Q: What does PBEsol+DMFT give for TiTa2W3 in P-3m1?
A: The largest long-lived d-shell local moment in the paramagnetic state is 0.254 μ_B, the max. instantaneous d moment is 1.606 μ_B and the effective mass enhancement is 1.082.